Simulation summary

crystal	symmetry	system	method	remark	result
isolated Nb adatom at a close-packed step edge of Ni(100)	-	-	transition-state theory on RPBE	the same calculation in r2SCAN+rVV10 missed its lab check on barriers; the adatom is metastable, as it's lower once it enters or rearranges the surface	terrace hopping rate per path at 25 °C 0.00036 s⁻¹; terrace hopping rate per path at 100 °C 0.57 s⁻¹; terrace hopping rate per path at 250 °C 2500 s⁻¹; terrace hopping rate per path at 400 °C 260000 s⁻¹
first transition structure for hydrolytic scission of the Si-O bond of SiF3-OSi(OH)3, a molecular model of SiO2, in water	-	no further explicit waters, etchant at 1 mol/L, associative path; at this point: Si-O forms	B3LYP-D4/C-PCM	-	interatomic distance r(Si-O) for the bond to the departing group 1.602 angstrom; modulus of the imaginary frequency ω_i 148 cm^-1; length of the forming Si–O bond 2.253 angstrom; angle between the forming bond and the leaving-group bond 84 °
amorphous SiO2 with 4.1 OH/nm²	-	reaction O-H* + SiMe3(NMe2) → O-SiMe3* + HNMe2 (first ligand exchange), periodic surface cell, 1.45 nm²	ωB97M-V//r²SCAN+rVV10 with a CCSD(T) cluster correction	r2SCAN+rVV10 missed its lab check on barriers; a barrierless path may exist; a higher saddle may lie on the way; one patch of a glass that a learned potential made; the saddle covers only a later part of the step; the saddle covers only part of the step	reverse activation energy from the adsorbed products 0.88 eV
Cl-doped amorphous Ga-Zn-O (one Cl_O, Ga:Zn = 1:2)	-	averaged over sites, Fermi level at E_C, chemical potentials from ½Cl2 and ½O2	HISS	a learned potential made the glass; not checked against measurements; some of its traps are shallow in r2SCAN, and may ionise in a larger cell	E^f (q = -1) 2.59 eV
β-phase Si3N4(0001) at coverages of 6.0 NH2 nm⁻² and 6.0 NH nm⁻²	-	reaction N-H* + Zr(OMe)4 → N-Zr(OMe)3* + MeOH (first ligand exchange), slab area 1.50 nm² per cell	transition-state theory on r²SCAN+rVV10	this method missed its lab check on barriers; the products lie above the transition state	base-10 log of the elementary-step rate constant, in s⁻¹, from the adsorbed initial state at 100 °C 3.7; base-10 log of the elementary-step rate constant, in s⁻¹, from the adsorbed initial state at 200 °C 5.5; base-10 log of the elementary-step rate constant, in s⁻¹, from the adsorbed initial state at 300 °C 6.7; base-10 log of the elementary-step rate constant, in s⁻¹, from the adsorbed initial state at 400 °C 7.5
gaseous Sb(NEtMe)2(OH)	-	name: bis(ethylmethylamido)(hydroxo)antimony	B2GP-PLYP-D3(BJ)//ωB97X-D3(BJ)	not checked against measurements	vertical IE 7.81 eV; first adiabatic ionization energy 7.14 eV
the reaction AlH(CH3)2* → Al(CH3)2* + H* on Al/Ir-terminated IrAl(110) precovered with 3.9 Al per nm²	-	1.02 nm² cell	harmonic transition-state theory on rev-vdW-DF2	this method missed its lab check on clean surfaces' barriers; it may split as it lands; no saddle was found on the path	200 °C forward rate constant, log10(k/s⁻¹) 11.0; 300 °C forward rate constant, log10(k/s⁻¹) 11.6; 400 °C forward rate constant, log10(k/s⁻¹) 12.1
orthorhombic (Pca2_1) Hf0.5Zr0.5O2(001) ferroelectric capacitor with Ti-terminated TiN(111) electrodes at zero bias	-	8 cation planes (ordered alloy), rock-salt TiN under strain to fit the film, abrupt single-domain interfaces, polarization taken relative to cubic fluorite, Ru for the metal of the electrode's first plane at the top interface, polarized toward the top interface	LDA on r²SCAN+rVV10 geometries	the same calculation in HSE06 missed its lab check	conduction-band offset from the electrode Fermi level (P away from the interface) 0.90 eV; electron barrier Φ_e at the interface with positive bound polarization charge 2.33 eV; Φ_p (P pointing away from the interface) 3.14 eV; hole barrier height for polarization directed toward the interface 1.72 eV
interstitial H near the pseudomorphic Al0.5Ga0.5N/GaN(0001) interface	-	Ga-polar (0001) GaN/Al0.5Ga0.5N interface #1, site 2.7 Å into GaN, 1-fold coordinated to N at q = +1, 3-fold to Ga at q = -1	r2SCAN	one site in one model; shallow levels aren't counted; its depth differs with its charge	stable charge state q at E_F = E_V (GaN) 1 e; stable charge state at the CBM of GaN -1 e
gaseous SbMe2(OSiMe3)	-	name: dimethyl(trimethylsiloxo)antimony	r²SCAN-D4//ωB97X-D3(BJ)	not checked against measurements; the ion is at best metastable	adiabatic EA 0.09 eV; E(neutral) − E(anion) at the anion's equilibrium geometry 1.25 eV
near-interface N dangling bond back-bonded to three Ga for SiO2 on polar GaN faces	-	0.8 Å into the GaN from interface 2, the N face, (000-1), of GaN against SiO2, total charge 0, reaction: N-H + H′2 → N-H′ + HH′	r2SCAN	one path at one site in one model; not checked against measurements	IS energy vs. isolated neutral passivated site + H2(g) -0.03 eV; energy of the transition state with respect to a lone neutral passivated site and a free H2 molecule 2.10 eV; final-state energy relative to the isolated neutral passivated site and gas-phase H2 -0.03 eV
Ni2Al3	P-3m1, #164	sodium at the nickel position (Na_Ni), rich limits from the elemental reference phases or the onset of spontaneous vacancy formation, neglecting secondary compound phases	r2SCAN	not checked against measurements	Na impurity formation energy in the Ni-rich limit, referenced to bulk Na 4.21 eV; Na impurity formation energy in the Al-rich limit, referenced to bulk Na 2.61 eV